Crystal & Case & Functional & Remark & X-ray absorption cross-section σ at O K-edge peak 1 of 4 [Mb] & O K-edge XAS intensity at the top of peak 2 of 4 (as a cross section) [Mb] & Absolute height of the 3rd of 4 oxygen K-edge absorption peaks [Mb] & O K-edge XAS peak cross-section (peak 4 of 4) [Mb] \\
\hline
amorphous In-Ga-Zn oxide (In:Ga:Zn = 3:2:1) & O atom (neighbours In at 2.11 Å (which has 6 O), In at 2.16 Å (6 O), In at 2.21 Å (6 O), Zn at 2.22 Å (5 O)), defect-free, quenched sample 6, 1 eV broadening, energy scale calibrated to ZnO's measured peak & LAK with a full core hole on r2SCAN geometries & not checked against measurements; a learned potential made the glass & 1.02 & 0.69 & 0.64 & 0.64 \\
a-GaZnO (Ga:Zn = 1:2) & O atom (neighbours Zn at 1.96 Å (which has 4 O), Zn at 2.00 Å (4 O), Zn at 2.01 Å (4 O), Zn at 2.03 Å (5 O)), defect-free, quenched sample 7, 1 eV broadening, energy scale calibrated to ZnO's measured peak & r2SCAN with a full core hole & not checked against measurements; a learned potential made the glass & 1.07 & 0.96 & 0.52 & 0.57 \\